formula, method, remark, ΔE_diss(0 K) [eV]
"removal of one neutral hydrogen atom from a free, rearranged GaH2F⁺ ion to leave GaHF⁺", ωB97M-V//ωB97X-D3(BJ), not checked against measurements, 1.93